First-principles data

With PBEsol+DMFT at 600 K with a fixed double counting, we obtain for CoPtBe2 (Fm-3m) (double counting: fixed, kelvin: 600) a relative DMFT spectral weight of the magnetic ions at the poorer gap edge (taken as 0 for no gap or a gap set by a wide band) of 0.0 %.
With PBEsol+DMFT at 600 K with a fixed double counting, we obtain for BaTi2OTe2 (P4/mmm) (double counting: fixed, kelvin: 600) a relative DMFT spectral weight of the magnetic ions at the poorer gap edge (taken as 0 for no gap or a gap set by a wide band) of 0.0 %.
With PBEsol+DMFT at 600 K with a fixed double counting, we obtain for YFeNi4 (Cmmm) (double counting: fixed, kelvin: 600) a relative DMFT spectral weight of the magnetic ions at the poorer gap edge (taken as 0 for no gap or a gap set by a wide band) of 0.0 %.
Calculations on Mn3B10 (P2/m) (double counting: fixed, kelvin: 600) with PBEsol+DMFT at 600 K with a fixed double counting yield a relative DMFT spectral weight of the magnetic ions at the poorer gap edge (taken as 0 for no gap or a gap set by a wide band) of 0.0 % and a DMFT average long-lived local moment per Mn atom of 0.3 Bohr magnetons.
With PBEsol+DMFT at 600 K with U = 5.7 eV and a fixed double counting, we obtain for TaMnB3 (Cmcm) (u: 5.7, double counting: fixed, kelvin: 600) a relative DMFT spectral weight of the magnetic ions at the poorer gap edge (taken as 0 for no gap or a gap set by a wide band) of 0.0 %.
With PBEsol+DMFT at 600 K, we obtain for Rb2MnO3 (C2/c) (double counting: following, kelvin: 600) a relative DMFT spectral weight of the magnetic ions at the poorer gap edge (taken as 0 for no gap or a gap set by a wide band) of 61 %.
With PBEsol+DMFT at 600 K with a fixed double counting, we obtain for FeBe3 (I4/mmm) (double counting: fixed, kelvin: 600) a relative DMFT spectral weight of the magnetic ions at the poorer gap edge (taken as 0 for no gap or a gap set by a wide band) of 0.0 %.
With PBEsol+DMFT at 600 K with a fixed double counting, we obtain for Co6Pt2H (P-3m1) (double counting: fixed, kelvin: 600) a relative DMFT spectral weight of the magnetic ions at the poorer gap edge (taken as 0 for no gap or a gap set by a wide band) of 0.0 % and a DMFT average long-lived local moment per Co atom of 0.9 Bohr magnetons.